Computed values

According to r2SCAN+rVV10, orthorhombic AlSbO$_{4}$ (Pna2$_{1}$) (gap: G0W0, wavelength: 589, thickness: 500) has a theoretical Kane energy of the transition across the least direct gap of 1.15 eV.
According to r²SCAN, CaCdBe(SO4)F4 (I-4m2) (gap: HSE06, wavelength: 589, thickness: 500) has a theoretical Kane energy of the transition across the least direct gap of 0.00 eV.
According to r2SCAN+U, monoclinic Ni$_{19}$FeO$_{20}$ (C2/c) (gap: HSE06, wavelength: 589, thickness: 500) has a theoretical Kane energy of the transition across the least direct gap of 0.00 eV.
At the r2SCAN+rVV10 level, monoclinic Al$_{2}$Ge$_{5}$O$_{13}$ (C2/c) (gap: G0W0, wavelength: 589, thickness: 500) shows a theoretical Kane energy of the transition across the least direct gap of 1.81 eV.